DFT results

formula	space group	system	method	result
Ge3Si	P-4m2	+2% uniaxial strain along [001]	GGA-PBE	energy relative to the unstrained structure 2.633 meV atom⁻¹; uniaxial stress (tension positive) 1.963 GPa
GeSi5N8	I-4	+2.25% biaxial strain in the (100) plane	PET-MAD-S 1.6 (machine-learned potential)	energy relative to the unstrained structure 11.13 meV atom⁻¹; average in-plane stress (σxx + σyy)/2 (tensile > 0) 8.135 GPa
MnFeCoNi	Pmm2	+1.6% uniaxial strain along [100], other dimensions held	MACE-MPA-0 (machine-learned potential)	energy relative to the unstrained structure 1.909 meV atom⁻¹; uniaxial stress (tension positive) 3.259 GPa
Ge₃C	P2/m	(001) in-plane biaxial strain of +1.2%	SevenNet-l3i5 (machine-learned potential)	energy relative to the unstrained structure 0.362 meV atom⁻¹; average in-plane stress (σxx + σyy)/2 (tensile > 0) 0.274 GPa